Simulation summary

Compound & Space group & System & Method & Computed photodiode band gap [eV] \\
\hline
triclinic Zn$_{24}$Mg$_7$PbO$_{32}$ & P1, triclinic & wavelength: 470, thickness: 1000, diameter: 30, bias: 2, gap: own, bands: semilocal & r²SCANh, with r²SCAN's spin-orbit correction & 2.10 \\
BiGa7Al24N32 & Cm & wavelength: 405, thickness: 1000, diameter: 30, bias: 2, gap: HSE06, bands: semilocal & HSE06, with r²SCAN's spin-orbit correction & 2.68 \\